At the r2SCAN level, a Ga atom (bonded to 4 O; 3.35 Å from the defect) at an O vacancy with one H 2.1 Å away (charge -1; as H on metal; the missing O was bonded to 3 Ga; the metals nearest to the vacant site are Ga at 1.7 Å, In at 1.7 Å, Ga at 2.7 Å, Ga at 3.3 Å and Ga at 3.4 Å) in amorphous indium-gallium oxide (1:1 In:Ga) (remark: not checked against measurements; a learned potential made the glass; metals trap two of the electrons, and in HSE06 such forms are almost never as stable as charge +1; includes a lasting rearrangement of the glass; without the cell's charged background, about 0.2 eV higher per unit of positive charge; with the core hole its sign may differ) shows a ΔE_B(Ga 1s, initial state) with respect to the pristine-film Ga average of 0.19 eV and an initial-state chemical shift of the Ga 1s XPS binding energy from the same atom's defect-free value of 0.17 eV. At the PBEsol level, the antipolar Pbca polymorph of ZrO2 containing 6.25% aluminum in its cation sublattice and 3.12% chlorine in its anion sublattice (zero pressure, one Zr30Al2O62Cl2 SQS) (remark: not checked against measurements) shows a shortest pseudocubic lattice parameter of 5.015 Å, an intermediate pseudocubic lattice parameter of 5.087 Å and a longest cell edge in the pseudocubic setting of 5.273 Å. At the DD-PBE0 on HSE06 geometries level, B on Ge's site next to interstitial F in zinc-blende SiGe in F-43m (an ordered alloy, charge -1, spin 1/2, about Cs symmetry, nucleus: Ge with 1 F at 2.24 Å and 3 Si at 2.35 to 2.36 Å, with the most spin) (remark: this charge is never the stable one; probably depends on the cell's size; the isotropic part lacks core polarization) shows an a_iso(⁷³Ge) of -57.5 MHz and an anisotropic ⁷³Ge hyperfine coupling constant b (A∥ = a + 2b) of -14.1 MHz. According to HSE06 on r2SCAN geometries, an O atom (bonded to 4 In; 3.12 Å from the defect) at an O vacancy holding two H (charge 0; as two H on metals; the missing O was bonded to 4 In; nearest metals In at 2.1 Å, In at 2.2 Å, In at 2.5 Å, In at 2.5 Å and Ga at 3.6 Å) in a-In–Ga–Zn–O with cation ratio In:Ga:Zn = 3:1:2 (remark: such values missed their lab check; a learned potential made the glass) has a ¹⁷O QCC (C_Q) of -1.68 MHz.